DFT results

PbRuF5 (C2/c) was studied in r²SCAN shifted to the HSE06 gap, where its n(0) equals 1.70, its high-frequency dielectric constant equals 2.90, its n(589 nm) equals 1.74, its long-wavelength birefringence equals 0.050, its Δn(589 nm) equals 0.059 and its lowest photon energy with direct absorption coefficient α_dir ≥ 1 μm⁻¹ equals 3.62 eV.

SrCeAgSe2S (Cmcm) was studied in r²SCAN+rVV10 shifted to the HSE06 gap, where its n(0) equals 2.34, its high-frequency dielectric constant equals 5.46, its n(589 nm) equals 2.43, its long-wavelength birefringence equals 0.043, its Δn(589 nm) equals 0.048 and its lowest photon energy with direct absorption coefficient α_dir ≥ 1 μm⁻¹ equals 2.88 eV.

AgBi2CuO2Se2 (P-4m2) was studied in r²SCAN shifted to the HSE06 gap + spin-orbit coupling, where its n(0) equals 3.47, its high-frequency dielectric constant equals 12.1, its n(589 nm) equals 4.00, its long-wavelength birefringence equals 0.166, its Δn(589 nm) equals 0.328 and its lowest photon energy with direct absorption coefficient α_dir ≥ 1 μm⁻¹ equals 1.11 eV.

Nd2W2O7(TeO3)2 (P-1) was studied in r²SCAN shifted to the HSE06 gap, where its n(0) equals 2.10, its high-frequency dielectric constant equals 4.40, its n(589 nm) equals 2.15, its long-wavelength birefringence equals 0.081, its Δn(589 nm) equals 0.090 and its Abbe number Vd equals 28.

Within r²SCAN+rVV10 shifted to the HSE06 gap, PbGd2I2 (P-3m1) is found to have a n(0) of 3.60, a high-frequency dielectric constant of 13.0, a n(589 nm) of 2.21, a long-wavelength birefringence of 0.944, a Δn(589 nm) of 1.480 and a lowest photon energy with direct absorption coefficient α_dir ≥ 1 μm⁻¹ of 0.79 eV.

Rb2MgMnH6 (P-3m1) was studied in r²SCAN shifted to the HSE06 gap, where its n(0) equals 1.71, its high-frequency dielectric constant equals 2.93, its n(589 nm) equals 1.76, its long-wavelength birefringence equals 0.094, its Δn(589 nm) equals 0.121 and its lowest photon energy with direct absorption coefficient α_dir ≥ 1 μm⁻¹ equals 3.32 eV.

Within r²SCAN+U shifted to the HSE06 gap, LiAg2MnCl6 (P1) is found to have a n(0) of 2.40, a high-frequency dielectric constant of 5.75, a n(589 nm) of 1.39, a long-wavelength birefringence of 0.789, a Δn(589 nm) of 0.726 and a lowest photon energy with direct absorption coefficient α_dir ≥ 1 μm⁻¹ of 0.96 eV.

Within r²SCAN shifted to the HSE06 gap, Na2Sr(CO3)2 (R-3) is found to have a n(0) of 1.55, a high-frequency dielectric constant of 2.41, a n(589 nm) of 1.56, a long-wavelength birefringence of 0.129, a Δn(589 nm) of 0.135 and an Abbe number Vd of 65.

MnNbVO6 (Pca21) was studied in r²SCAN+U shifted to the HSE06 gap, where its n(0) equals 2.50, its high-frequency dielectric constant equals 6.23, its n(589 nm) equals 2.81, its long-wavelength birefringence equals 0.190, its Δn(589 nm) equals 0.248 and its lowest photon energy with direct absorption coefficient α_dir ≥ 1 μm⁻¹ equals 2.30 eV.

Within r²SCAN shifted to the HSE06 gap, Ca9Ga10Nb2Si6O42 (P1) is found to have a n(0) of 1.83, a high-frequency dielectric constant of 3.35, a n(589 nm) of 1.95, a long-wavelength birefringence of 0.055, a Δn(589 nm) of 0.180 and a lowest photon energy with direct absorption coefficient α_dir ≥ 1 μm⁻¹ of 2.21 eV.

KAgS (Pnma) was studied in r²SCAN+rVV10 shifted to the HSE06 gap, where its n(0) equals 1.99, its high-frequency dielectric constant equals 3.96, its n(589 nm) equals 2.10, its long-wavelength birefringence equals 0.237, its Δn(589 nm) equals 0.315 and its Abbe number Vd equals 12.

Experiment gives Mn5(HAsO4)2(AsO4)2·10H2O (P-1) a refractive index of 1.601 (geigerite, at 589 nm, least principal value). geigerite Mn5(HAsO4)2(AsO4)2·10H2O was studied in r²SCAN+U shifted to the HSE06 gap, where its n(0) equals 1.64, its high-frequency dielectric constant equals 2.68, its n(589 nm) equals 1.66, its long-wavelength birefringence equals 0.039, its Δn(589 nm) equals 0.042 and its Abbe number Vd equals 47.